First-principles data

With HISS, we obtain for the (001) surface of MnSe2O5 (C2/c) (12.7 Å film) a largest spin moment on one atom of 4.488 μB. Calculations on PuSF (P4/nmm) with BEEF-vdW yield a largest spin moment on one atom of 5.093 μB. With r²SCAN, we obtain for cesium hexabromouranate(IV) (Fm-3m) a largest spin moment on one atom of 2.110 μB. Calculations on the iridium tetrafluoride (100) surface (Fdd2) (t_film = 9.4 Å) with HISS yield a largest spin moment on one atom of 1.702 μB.